Task: estimate the PBEsol ΔSCF on r2SCAN+rVV10 geometries result for a C atom (in C5H2F6O2; bonded to H and 2 C) of reacted hexafluoroacetylacetone (enol) (inserted into a surface Ge-Si bond) on (OH + H)/Si0.5Ge0.5(100) (Si–OH and Ge–H on each dimer, alternate sides of the row) (coverage 0.82 × 10¹⁴ cm⁻²) (remark: its lab check passed, but had no case like this; one random arrangement of the alloy; other products may be lower).
Answer: C 1s binding energy (referenced to the vacuum level of the adsorbate-free surface, calibrated to one measured line) 289.01 eV

Q: What does HSE06 at r2SCAN's lattice give for a defect pair of a substitutional zinc impurity at the gallium site and a substitutional sulfur impurity at the oxygen site in monoclinic gallium oxide (q = +3, 6-coordinate Ga and 4-coordinate O sites, point group C1 (approximately Cs))?
A: The average S–O bond length over 2 bonds to the defect S is 1.564 Å.

Task: estimate the ωB97M-V//r2SCAN+rVV10 result for the reaction Hf(THF)2* + 4 F* → Hf vacancy + HfF4(THF)2(g) at a top Hf atom (originally bonded to 6 F) on HfF4(100) (1.52 nm² cell) (remark: not checked against measurements).
Answer: ΔE_des of the etch product 4.53 eV

Q: What does r2SCAN ΔSCF on r2SCAN+rVV10 geometries give for an F atom (bonded to Ti, and to Ru of the surface; one of 2 alike) of intact adsorbed TiF4 on (2×2)-O/Ru(0001) (0.25 ML, hcp hollow) (coverage 0.99 × 10¹⁴ cm⁻²) (remark: its lab check passed, but had no case like this; a bond of the surface opens)?
A: The BE(F 1s) relative to the Fermi edge with single-line experimental calibration is 683.75 eV.

Task: estimate the RPBE on rescaled r2SCAN geometries result for the Si_Mo-O_i pair in molybdenum (Im-3m) (supercell size: 108 sites) (remark: not checked against measurements; the interaction reaches far, so further shells and periodic images may matter).
Answer: binding energy (most stable structure identified, positive for attraction and negative for repulsion) 0.791 eV

Task: estimate the r2SCAN on HSE06 geometries result for a substitutional iron impurity at the boron site in boron nitride (F-43m) (charge 0, spin 5/2, about Td symmetry, nucleus: B with 4 N at 1.55 to 1.57 Å, 4.44 Å from the atom with the most spin, mean of 12 alike) (remark: in a test radical the isotropic part was over 25% off the all-electron value).
Answer: isotropic ¹¹B hyperfine coupling constant -0.10 MHz and dipolar hyperfine coupling T of ¹¹B (A∥ = a_iso + 2T) 0.29 MHz

Task: estimate the DD-r2SCAN result for a defect pair of a substitutional tantalum impurity at the zirconium site and a substitutional silicon impurity at the zirconium site in monoclinic zirconia (P21/c) (minimum-energy configuration at every charge state) (remark: not checked against measurements).
Answer: Ω_rel for q = -1 with E_F at the valence-band maximum 6.5 Å3, trace of the relaxation volume tensor for q = -1, E_F at the CBM 6.2 Å3, change in formation energy per unit tensile biaxial strain in the (001) plane for charge state -1 with the Fermi level at the valence band maximum 39 meV/% and dE_f/dε (uniaxial stress ∥ [100], tensile ε > 0, q = -1, E_F = E_VBM) -127 meV/%

Task: estimate the PBEsol on HSE06 geometries result for Ag on Al's site in wurtzite AlN (P63mc) (charge 0, spin 1, about C1 symmetry, nucleus: Al with 4 N at 1.87 to 1.89 Å, 1.87 Å from the atom with the most spin, the higher in axial coupling's size of 2 such) (remark: the isotropic part lacks core polarization).
Answer: ²⁷Al Fermi contact coupling A_iso -7.72 MHz and ²⁷Al dipolar hyperfine coupling b (A_∥ = a_iso + 2b) 0.47 MHz

Q: What does DFT-LDA give for tetragonal (P42/nmc) Hf0.5Zr0.5O2 with Al on 6.25% of the cation sites and Ta on 6.25% of the cation sites (clamped to the polar phase's (001) plane at 0% biaxial strain, in its own lowest orientation, one quasi-random Hf14Zr14Al2Ta2O64 cell) (remark: not checked against measurements; the tetragonal cell is distorted, and is tetragonal only on average)?
A: The tr(ε_∞)/3 is 5.27.

Q: What does PBEsol on HSE06 geometries give for a defect pair of an interstitial copper atom and a substitutional scandium impurity at the hafnium site in monoclinic hafnium oxide (P21/c) (charge -1, spin 1/2, about C1 symmetry, nucleus: Sc with 7 O at 2.11 to 2.31 Å and 1 Cu at 2.58 Å, part of the defect, 2.58 Å from the atom with the most spin) (remark: this charge is never the stable one)?
A: The atomic spin population (Voronoi partitioning) is 0.009 electrons.

Q: What does rev-vdW-DF2 give for the reaction SiH2I2* → SiH2I* + I* on Si-terminated Mo3Si(110) precovered with 8.9 Si per nm² (1.35 nm² cell) (remark: not checked against measurements)?
A: The reaction energy for separately adsorbed reactants and products is -1.12 eV.

Q: What does optB86b-vdW on r2SCAN geometries give for sodium diffusion via vacancies in niobium disilicide (P6222) (occupying the Si lattice site, associated with a missing Si atom) (remark: not checked against measurements)?
A: The impurity–vacancy binding energy (positive if attractive) is 0.63 eV.

Task: estimate the r2SCAN+rVV10 result for the reaction O-AlMeCl* + NH2 → O-AlCl(CH2)* + NH3 (hydrogen abstraction by a radical; following O-H* + AlMe2Cl → O-AlMeCl* + CH4; the grafted Al is bonded to one O and one OH of the surface) on α-cristobalite SiO2(101) surface with 4.9 single silanol groups/nm² (computational cell spanning 1.63 nm^2).
Answer: E_HOMO − E_vac of the slab before the reaction step -7.32 eV, lowest unoccupied orbital energy of the unreacted slab on the vacuum scale -1.82 eV and out-of-plane dipole moment change per cell from the starting surface to the transition state (outward positive) 0.11 e Å

Q: What does PBEsol on rescaled r2SCAN geometries give for an unsupported nanowire of diameter 2.1 nm with its axis along [100], made of PtAl (P213) (wire stoichiometry Al58Pt58, 116 atoms in the 1D unit cell, temperature 300 K, axial current flow) (remark: not checked against measurements; the k-mesh may miscount a channel)?
A: The ballistic conductance G_b is 8.25 G₀, the Sharvin conductance per unit area is 0.186 ×10¹⁵ S/m², the (G_bal/A)/(G_bal/A)_bulk is 0.891 and the σ/σ_bulk in the constant relaxation time approximation with τ = τ_bulk is 0.312.

Task: estimate the LAK on r2SCAN geometries result for a Ga atom (neighbours O at 1.86, 1.91, 1.93 and 1.98 Å; H at 1.80 Å; nearest metal Ga at 2.74 Å; 1.8 Å from the defect) at an O vacancy holding two H (charge +2; as one H on metal and a hydroxyl; the missing O was bonded to 1 In and 2 Ga; nearest metals Ga at 1.8 Å, Ga at 1.9 Å, In at 2.3 Å, Ga at 3.1 Å and Ga at 3.3 Å) in amorphous In-Ga-O with In:Ga = 1:5 (remark: such values missed their lab check; a learned potential made the glass).
Answer: ⁷¹Ga NMR quadrupolar coupling parameter C_Q 21.6 MHz and quadrupole asymmetry parameter η 0.15

Q: What does LAK + Landauer transport give for the Mg-doped Σ7 (321)[-111] symmetric tilt grain boundary of fcc Ir (occupying Ir lattice sites, 3.62 solutes per nm²) (remark: the same calculation in r2SCAN missed its lab check on pure metals' clean boundaries; the solute changed the boundary's structure; may not be converged)?
A: The excess specific resistance relative to the clean boundary is 0.139 fΩ m², the RA product is 0.956 fΩ m², the R̄ is 65.4 % and the specific Landauer conductance (per unit area) is 0.6838 ×10¹⁵ S/m².